rubidium potassium vanadium oxide Rb2KVO8 [I-42m] by r²SCAN -> volume 15.3 Å³ per atom
ilmenite CoSnO3 [R-3] by r²SCAN -> theoretical gap between filled and empty bands at the mesh's k-points, which can be wider than the band gap (0 if under 0.1 eV) 0.76 eV
Li3Al2 intermetallic [R-3m], +3.6% biaxial strain in the (11-20) plane, other dimensions held by MACE-MPA-0 (machine-learned potential) -> energy relative to the unstrained cell 12.62 meV/atom, mean in-plane stress, positive in tension 3.188 GPa
RuNiAl2 intermetallic [Cmmm] by GGA-PBEsol -> lattice constant a 5.738 Å, lattice constant b 11.56 Å, lattice constant c 3.025 Å, density 7.078 g/cm³, mean distance to the nearest neighbour 2.509 Å, shortest distance from Ni to its first shell of neighbours 2.508 Å